Crystal, Space group, Method, Result
RbBa2VF8, "P2/m, #10", r2SCAN+U, saturation magnetisation μ_0M_s 0.11 T
Ca2MnIr2, Immm, r2SCAN, saturation magnetisation μ_0M_s 0.045 T; spin polarization at the Fermi level -12 %